Computed values

crystal & symmetry & case & theory & result \\
\hline
A-site-ordered perovskite CaCu3Mn4O12 & - & at 300 K & r2SCAN+U & lattice thermal conductivity κ_pure of isotopically pure material 18 W/m-K; isochoric heat capacity per unit volume 3.32 MJ/(m³ K); Cv-weighted anharmonic phonon linewidth as % of frequency 1.0; cubic anharmonic force as a percentage of the harmonic force at classical thermal displacements 15 \\
ScGaCr2O6 & R3 & at 600 K & r2SCAN+U & frequency below which phonons contribute 50% of κL in 100 nm grains 115 1/cm; frequency below which phonons contribute 90% of κL in 100 nm grains 280 1/cm \\
BaMg3GeN4 & Cm & at 600 K & r²SCAN & cubic anharmonic force as a percentage of the harmonic force at classical thermal displacements 22; percentage contribution of four-phonon processes to the scattering of heat-carrying phonons 10; percentage contribution of tunneling to thermal conductivity 12 \\
SrMg2Al2N4 & Cm & - & r²SCAN & phonon free energy at 50 K 78 meV/atom; phonon free energy at 100 K 77 meV/atom; phonon free energy at 200 K 70 meV/atom; phonon free energy at 298 K 58 meV/atom; phonon free energy at 600 K -14 meV/atom; phonon free energy at 1000 K -164 meV/atom \\